Compound & Symmetry & Case & Theory & Remark & Result \\
\hline
In7AlP2Sb6 & Pm & Sn substituting for P (next to 4 In), 1 in 4 & DFT (LDA) & - & computed HOMO-LUMO gap 0.000 eV \\
3R beta-CuCNS & R3m & Ti substituting for Cu, 1 in 16 & DFT-HSE06 & - & computed HOMO-LUMO gap 1.471 eV; net spin magnetisation per cell 3 μ_B; highest spin moment of any atom 1.546 μ_B \\
Ba$_{3}$SrNb$_{2}$O$_{9}$ & P$\bar{3}$m1, #164 & As substitutional on O (6-fold site), 1 out of 18 & DFT-HSE06 & - & computed HOMO-LUMO gap 0.000 eV \\
CsMg$_{4}$SbBi$_{2}$ & P4/mmm, #123 & neutral native Bi interstitial, 32-atom supercell & vdW-DF-C09 & - & computed HOMO-LUMO gap 0.000 eV \\
Ca$_{3}$Mg$_{2}$Cu$_{2}$As$_{4}$ & P$\bar{3}$m1, #164 & Sc substitutional on Ca (9-fold site), 1 out of 9 & DFT (LDA) & doubtful: the moment doesn't fit the electron count, so bands are partly filled on this k-mesh & computed HOMO-LUMO gap 0.000 eV \\
Ga$_{7}$AlAs$_{2}$Sb$_{6}$ & Cm, #8 & - & vdW-DF & doubtful: the result may owe much to the strain of another method's geometry & computed HOMO-LUMO gap 0.112 eV \\
Ti3InN & Pm-3m & - & MS0 & - & computed HOMO-LUMO gap 0.000 eV \\
Mg$_{2}$Zn$_{2}$S$_{3}$Te & P3m1, #156 & neutral F at an interstitial site, 32-atom supercell & DFT-HSE06 & - & computed HOMO-LUMO gap 0.000 eV \\
SbSe & P-3m1 & Cl substituting for Se (site 3 of 3), 1 in 24 & r2SCAN+D3(BJ) & - & computed HOMO-LUMO gap 0.000 eV \\
stannite-type Cu$_{2}$CdGeTe$_{4}$ & - & - & r2SCAN+rVV10 & - & computed HOMO-LUMO gap 0.161 eV \\
α-PbO2-type SnO2 & Pbcn & Re substituting for Sn, 1 in 8 & HISS & - & computed HOMO-LUMO gap 2.577 eV; net spin magnetisation per cell 3 μ_B \\
Ag$_{2}$HgGeS$_{4}$ & I$\bar{4}$2m, #121 & O substitutional on S, 1 out of 16 & DFT-PBEsol & - & computed HOMO-LUMO gap 0.069 eV \\